Computed values

Li4Sr3Ge2N6 [C2/m] by r2SCAN → electron mass 17° off the a-axis 0.32 mₑ, electron mass parallel to the b-axis 0.39 mₑ, electron effective mass along a direction 17° from the reciprocal axis c* 0.44 mₑ
β-hafnium nitride bromide by r2SCAN+rVV10 shifted to the HSE06 gap → RI at 589 nm (polarization ⊥ c) 2.42, real part of the refractive index for E ∥ c at 589 nm 2.38